First-principles data

* InPS4 (I-4), -0.75% biaxial strain in the (100) plane: DFT-r2SCAN (remark: without LO-TO splitting) highest Γ-point phonon frequency 550 1/cm
* B2 nickel monoaluminide, -2.4% strain along [001], no Poisson relaxation: DFT-PBE D(E) averaged from about 0.2 eV below to about 0.2 eV above E_F 0.413 states/eV per atom, mean Fermi speed 7.398 10⁵ m/s, strain-induced change in total energy 4.541 meV per atom, uniaxial stress (tension positive) -5.122 GPa
* orthorhombic NbW2ReS8 (Pmm2, no. 25), (010) in-plane biaxial strain of -2.4%, no out-of-plane cell relaxation: rev-vdW-DF2 (remark: doubtful) strain-induced change in total energy 15.36 meV per atom
* tetragonal CoNiAl2 (P4/mmm, no. 123), (110) in-plane biaxial strain of -3.6%, no out-of-plane cell relaxation: DFT-PBEsol magnetic moment per atom 0.00 μ_B/atom
* tetragonal tin(IV) sulfide (P4_2/mnm, no. 136): DFT-PBEsol frequency of the lowest Γ-point optical mode (negative values denote imaginary frequencies) -78.14 1/cm
* GaS, sheet, +1.6% uniaxial strain in its plane, at right angles to a shortest lattice vector, other dimensions held: DFT-PBE (remark: without LO-TO splitting) highest Γ-point phonon frequency 343 1/cm
* tetragonal CrMoO6 (P4mm, no. 99): DFT-PBEsol (remark: doubtful: it relaxed to a cell whose proportions differ from the given one's by over 8%) cell volume per atom 13.4 Å³ per atom
* rhombohedral Sn2Si2CGe3 (R3m, no. 160): DFT-PBEsol cell volume per atom 21.8 Å³ per atom